Simulation summary

In3V2NiSe6 (P-62m) was studied in r2SCAN meta-GGA (remark: doubtful: the cell and its end members may not have kept one structure), where its ΔE_mix vs. P-6m2 InVSe2 and P-6m2 InNiSe2 equals 8.960 meV per atom.